First-principles data

3R-molybdenum(IV) telluride, sheet, 3-layer stack by DFT (LDA) -> energy of cleavage 0.22 J/m2